First-principles data

| compound | system | theory | remark | result |
|---|---|---|---|---|
| gaseous RuMeF | name: fluoro(methyl)ruthenium | ωB97M-V//ωB97X-D3(BJ) | not checked against measurements; a structure keeps a stray imaginary mode | AEA 1.86 eV; vertical detachment energy (VDE) of the anion 1.90 eV |
| gaseous SiF3(thf) | name: trifluoro(tetrahydrofuran)silicon | ωB97M-V//ωB97X-D3(BJ) | not checked against measurements | AEA (anion consists of loosely bound fragments) 2.51 eV |
| gaseous SiF3(OCH2CF3) | name: trifluoro(2,2,2-trifluoroethoxy)silane | PBE0-D3(BJ)//ωB97X-D3(BJ) | not checked against measurements; the ion is at best metastable | AEA -0.11 eV; vertical detachment energy (VDE) of the anion 2.56 eV |
| gaseous GaCpCl | name: chloro(cyclopentadienyl)gallium | ωB97M-V//ωB97X-D3(BJ) | not checked against measurements | EA (adiabatic, to the rearranged anion) 2.90 eV |
| gaseous Si(NH2)(OMe) | name: amido(methoxo)silicon | CCSD(T)//ωB97X-D3(BJ) | not checked against measurements; more diffuse functions might bind the anion more; the ion is at best metastable | AEA -0.52 eV; vertical detachment energy (VDE) of the anion 0.25 eV |
| gaseous i-C3F7CN | name: heptafluoroisobutyronitrile | PBE0-D3(BJ)//ωB97X-D3(BJ) | not checked against measurements | EA (adiabatic, highly elongated anion geometry) 1.34 eV; E(neutral) − E(anion) at the optimised anion geometry (strongly stretched) 3.95 eV |
| gaseous MoF2(NH2) | name: amidodifluoromolybdenum | B2GP-PLYP-D3(BJ)//ωB97X-D3(BJ) | not checked against measurements; a ground state's spin is unsure; spin-contaminated | AEA 0.75 eV; vertical detachment energy (VDE) of the anion 0.77 eV |
| gaseous CO2 | name: carbon dioxide | CCSD(T)//ωB97X-D3(BJ) | not checked against measurements; the ion is at best metastable | AEA -0.55 eV; vertical detachment energy (VDE) of the anion 0.96 eV |
| gaseous P(OH)2 | name: dihydroxophosphorus | B2GP-PLYP-D3(BJ)//ωB97X-D3(BJ) | not checked against measurements; a ground state's spin is unsure | AEA (anion consists of loosely bound fragments) 0.65 eV; anion vertical detachment energy (anion consists of loosely bound fragments) 1.76 eV |
| gaseous SiEtF3 | name: ethyltrifluorosilane | r2SCAN-D4//ωB97X-D3(BJ) | this method's mean absolute error is over its lab check's limit; the ion is at best metastable; a dipole-bound anion wouldn't show in this basis | AEA -0.76 eV |
| gaseous GaMe2(OEt) | name: ethoxodimethylgallium | B2GP-PLYP-D3(BJ)//ωB97X-D3(BJ) | not checked against measurements; the ion is at best metastable | AEA -0.02 eV; vertical detachment energy (VDE) of the anion 0.91 eV |
| gaseous ZnEt(SMe2) | name: (dimethyl sulfide)(ethyl)zinc | ωB97M-V//ωB97X-D3(BJ) | not checked against measurements | AEA (anion consists of loosely bound fragments) 0.82 eV |
| gaseous SnH3(NiPr2) | name: (diisopropylamido)trihydridotin | PBE0-D3(BJ)//ωB97X-D3(BJ) | not checked against measurements; the ion is at best metastable | AEA -0.19 eV; vertical detachment energy (VDE) of the anion 1.19 eV |
| gaseous Sc(vinyl)Cl | name: chloro(vinyl)scandium | ωB97M-V//ωB97X-D3(BJ) | not checked against measurements | AEA 0.89 eV |
| gaseous CoI3 | name: cobalt triiodide | ωB97M-V//ωB97X-D3(BJ) | not checked against measurements; unsure, as CCSD(T) disagrees | AEA 4.67 eV |
| gaseous NiCp | name: (cyclopentadienyl)nickel | CCSD(T)//ωB97X-D3(BJ) | not checked against measurements; a ground state's spin is unsure | AEA 0.73 eV; vertical detachment energy (VDE) of the anion 0.91 eV |